{"formula": "ZnO (P63mc) with Mn on 1.39% of the Zn sites (5.9×10²⁰ cm⁻³)", "case": "periodic array of neutral dopants, at the undoped r2SCAN lattice, no spin-orbit coupling", "xc": "LAK on r²SCAN geometries", "remark": "not checked against measurements; one dopant per cell can't show mixed charge states", "number of free carriers per dopant in the host's bands": 0.00}